Task: estimate the PBEsol result for rhombohedral Pb5 S1 Te4 [R3̄m, No. 166].
Answer: onset of strong absorption (10 per μm) 1.267 eV, reflectance at 589 nm 69.97 %, refractive index at 589 nm 6.221, extinction coefficient at 589 nm 5.543, refractive index at 193 nm 1.272 and extinction coefficient at 193 nm 1.619

Q: What does rev-vdW-DF2 give for rhombohedral F1 H6 N1 Si1 [R3m, No. 160] (pressurized to 1 GPa)?
A: The onset of strong absorption (10 per μm) is 6.449 eV, the reflectance at 589 nm is 5.807 %, the refractive index at 589 nm is 1.635, the extinction coefficient at 589 nm is 0.000, the refractive index at 193 nm is 2.148 and the extinction coefficient at 193 nm is 0.142.

Task: estimate the PBEsol result for La2MoO6 [I-42m].
Answer: onset of strong absorption (10 per μm) 4.067 eV, reflectance at 589 nm 15.38 %, refractive index at 589 nm 2.291, extinction coefficient at 589 nm 0.000, refractive index at 193 nm 2.005 and extinction coefficient at 193 nm 1.332

Task: estimate the TM result for MgAl2SnO6 [P-3m1].
Answer: onset of strong absorption (10 per μm) 4.852 eV, reflectance at 589 nm 9.658 %, refractive index at 589 nm 1.893, extinction coefficient at 589 nm 0.109, refractive index at 193 nm 2.067 and extinction coefficient at 193 nm 0.326

Q: What does r2SCAN give for orthorhombic B1 Cu2 In1 Se4 [Fmm2, No. 42]?
A: The onset of strong absorption (10 per μm) is 1.626 eV, the reflectance at 589 nm is 26.41 %, the refractive index at 589 nm is 2.987, the extinction coefficient at 589 nm is 0.583, the refractive index at 193 nm is 2.198 and the extinction coefficient at 193 nm is 1.663.

Task: estimate the PBEsol result for rhombohedral Ba3 F18 Ge1 Sn2 [R32, No. 155].
Answer: onset of strong absorption (10 per μm) 6.470 eV, reflectance at 589 nm 3.997 %, refractive index at 589 nm 1.500, extinction coefficient at 589 nm 0.000, refractive index at 193 nm 1.812 and extinction coefficient at 193 nm 0.136

Q: What does SG4 give for rhombohedral Cl6 Pt1 Ra1 [R3̄m, No. 166] (-0.75% equibiaxial strain in (0001))?
A: The onset of strong absorption (10 per μm) is 2.392 eV, the reflectance at 589 nm is 21.99 %, the refractive index at 589 nm is 2.756, the extinction coefficient at 589 nm is 0.154, the refractive index at 193 nm is 1.798 and the extinction coefficient at 193 nm is 0.344.

Q: What does r2SCAN give for rhombohedral Cu1 Nb1 S3 [R3̄, No. 148]?
A: The onset of strong absorption (10 per μm) is 0.786 eV, the reflectance at 589 nm is 49.31 %, the extinction coefficient at 589 nm is 2.768, the refractive index at 193 nm is 1.780 and the extinction coefficient at 193 nm is 1.544.

Task: estimate the PBEsol result for monoclinic B2 K4 Li1 Na1 P4 [Cm, No. 8].
Answer: onset of strong absorption (10 per μm) 2.294 eV, reflectance at 589 nm 27.81 %, refractive index at 589 nm 3.226, extinction coefficient at 589 nm 0.123, refractive index at 193 nm 1.610 and extinction coefficient at 193 nm 1.605

Q: What does DD-r2SCANH give for trigonal NaAlW₂O₈ (sodium aluminum tungstate) [P3̄m1, No. 164]?
A: The onset of strong absorption (10 per μm) is 8.127 eV, the reflectance at 589 nm is 7.431 %, the refractive index at 589 nm is 1.750, the extinction coefficient at 589 nm is 0.000, the refractive index at 193 nm is 2.003 and the extinction coefficient at 193 nm is 0.000.
In experiments on NaAlW2O8 (orthorhombic), the refractive index is 1.658 (at 589 nm, least principal value).

Task: estimate the r2SCAN result for orthorhombic As2 Ga1 In4 P3 [Imm2, No. 44].
Answer: onset of strong absorption (10 per μm) 2.127 eV, reflectance at 589 nm 34.84 %, refractive index at 589 nm 3.825, extinction coefficient at 589 nm 0.447, refractive index at 193 nm 1.345 and extinction coefficient at 193 nm 2.552

Task: estimate the r2SCAN result for Cu2MnGeS4 [I-42m] (+2% biaxial strain in the (001) plane, other dimensions held).
Answer: onset of strong absorption (10 per μm) 1.855 eV, reflectance at 589 nm 27.82 %, refractive index at 589 nm 3.091, extinction coefficient at 589 nm 0.626, refractive index at 193 nm 2.136 and extinction coefficient at 193 nm 1.482